DFT results

formula	case	method	remark	core-level Cu 2p3/2 binding energy (from the Fermi level, calibrated to one measured line) [eV]	core-level Cu 2p3/2 binding-energy shift (relative to the substrate's own line) [eV]	initial-state part of the Cu 2p3/2 shift (relative to the substrate's own line) [eV]	final-state (screening) part of the Cu 2p3/2 shift (relative to the substrate's own line) [eV]
adsorbate-free Cu (111) facet	surface Cu atom (bonded to 9 Cu, and to N of the adsorbate; 0.3 Å above the adsorbate-free surface's top heavy atom; one of 2 alike) beside intact adsorbed Hf(NEtMe)4, surface coverage 0.67 nm⁻²	r²SCAN ΔSCF on r²SCAN+rVV10 geometries	its lab check passed, but had no case like this	932.57	-0.24	-0.20	-0.04